- IrSi (Pnma, no. 62), brittle cleavage parallel to the (101) crystallographic plane, MnP-type, b < a < c, cleaved between atomic layers 0.98 Å apart, both faces Si-terminated: r2SCAN meta-GGA tensile stress across the cleavage plane when rigidly opened by 0.15 Å 21.7 GPa, tensile stress across the cleavage plane when rigidly opened by 0.3 Å 32.4 GPa, tensile stress across the cleavage plane when rigidly opened by 0.45 Å 36.3 GPa, tensile stress across the cleavage plane when rigidly opened by 0.51 Å 36.6 GPa, tensile stress across the cleavage plane when rigidly opened by 0.6 Å 36.1 GPa, tensile stress across the cleavage plane when rigidly opened by 0.8 Å 32.5 GPa
- parallel bilayer of GaSe-type AlS on HfS2 in AbC AbbA stacking, registry given bottom first, anions in caps, strained to a shared lattice constant a: rev-vdW-DF2 with spin-orbit coupling (remark: not checked against measurements) valence-band maximum (VBM) energy referenced to the upper vacuum level, at a fraction 0.27 of the path from Γ to K -6.279 eV, VBM weight on layer 1 from the bottom 20 %, VBM weight on layer 2 from the bottom 80 %, conduction band minimum at M relative to the top vacuum level -5.311 eV, layer 1 contribution to the CBM (layers counted from the bottom) 99 %, layer 2 contribution to the CBM (layers counted from the bottom) 1 %